According to r2SCAN meta-GGA, Nd2CoS (space group R-3m) (remark: 4f moments left out) has a magnetic moment of 0.00 Bohr magnetons per atom. At the r2SCAN meta-GGA level, monoclinic BaCdIn (space group C2/m) shows an E_form of -0.52 eV/atom. According to r2SCAN meta-GGA, tetragonal CaMg2Au4 (space group I4/mmm) has a B0 of 85 GPa. According to r2SCAN meta-GGA, the (100) surface of Bi2O2(TeO3) (space group Aem2) has a VBM depth below vacuum of 5.73 eV. At the Boltzmann equation in r2SCAN level, monoclinic LuTiTaO6 (space group P21/c) shows a Wigner coherence term as a fraction of the total lattice thermal conductivity at room temperature (r2SCAN, Boltzmann transport) of 15.73 %, a lattice thermal conductivity anisotropy κ_max/κ_min at room temperature (r2SCAN) of 1.67, a smallest principal value of the lattice thermal conductivity tensor at room temperature calculated with the r²SCAN functional of 2.58 W m-1 K-1, a mean fractional phonon linewidth ⟨Γ/ω⟩ at room temperature from r²SCAN of 2.1 % and a lattice thermal conductivity (κxx + κyy + κzz)/3 at room temperature (r2SCAN, BTE) of 3.28 W m-1 K-1. At the r2SCAN+U level, orthorhombic RaCu(AsO4)F (space group P212121) shows a B0 of 75 GPa. At the r2SCAN meta-GGA level, Ca4Ir6O19 (space group I23) shows a magnetic moment of 0.00 Bohr magnetons per atom. At the r2SCAN meta-GGA level, In3GaO6 (space group R3) shows a magnetic moment of 0.00 Bohr magnetons per atom.